DFT results

[DFT (PBEsol)] HgMg3Te8Zn4 (space group P3m1, trigonal), In_Zn center (site 1 of 4), sublattice concentration 1/12 (remark: doubtful): calculated widest band gap in the vicinity of the Fermi level = 0.288 eV